formula	case	method	remark	result
α-cristobalite SiO2(101) surface with 4.9 single silanol groups per nm²	C atom (in C10H10LaO3; bonded to H and 2 C; C-C 1.38 to 1.42 Å) of the adsorbed product of the step O-La(C5H5)2* + O3 → O-La(C5H5)(C5H5O3)* (earlier: LaCp3 binds at O-H and loses Cp as CpH), coverage 0.61 per nm²	HSE06 ΔSCF on r2SCAN+rVV10 geometries	not checked against measurements; the product may have lower forms; less sure, as electrons probably drifted into a level that the hole pulls down	core-level C 1s binding-energy shift (relative to C bonded to H, 2 C and La in gaseous LaCp3) 0.40 eV
surface-hydroxylated m-HfO2(-111) (2.3 OH_t and 2.3 OH_br per nm²)	C atom (bonded to 2 H, C and Ru) of intact adsorbed RuCpEt(CO)2, coverage 0.76 per nm²	HSE06 ΔSCF on r2SCAN+rVV10 geometries	not checked against measurements	core-level C 1s binding-energy shift (relative to C bonded to 2 H, C and Ru in gaseous RuCpEt(CO)2) -0.24 eV
bare α-Al2O3(0001)	C atom (bonded to 2 C and 2 Co) of intact adsorbed dicobalt hexacarbonyl tert-butylacetylene, coverage 0.73 per nm²	r2SCAN ΔSCF on r2SCAN+rVV10 geometries	not checked against measurements; a bond of the surface opens	core-level C 1s binding-energy shift (relative to C bonded to 2 C and 2 Co in gaseous CCTBA) -0.17 eV; initial-state part of the C 1s shift (relative to C bonded to 2 C and 2 Co in gaseous CCTBA) 0.79 eV; final-state (screening) part of the C 1s shift (relative to C bonded to 2 C and 2 Co in gaseous CCTBA) -0.96 eV
β-Si3N4(0001) with 6.0 NH2 and 6.0 NH per nm²	C atom (in a molecule with no bond to the surface; bonded to 2 H, O and C; one of 4 alike) of intact adsorbed Si(OEt)4, coverage 0.67 per nm²	r2SCAN ΔSCF on r2SCAN+rVV10 geometries	not checked against measurements	ΔEB(C 1s) relative to gas-phase tetraethyl orthosilicate (C bonded to 2 H, O and C) -0.97 eV; initial-state part of the C 1s shift (relative to C bonded to 2 H, O and C in gaseous Si(OEt)4) -0.03 eV; final-state (screening) part of the C 1s shift (relative to C bonded to 2 H, O and C in gaseous Si(OEt)4) -0.94 eV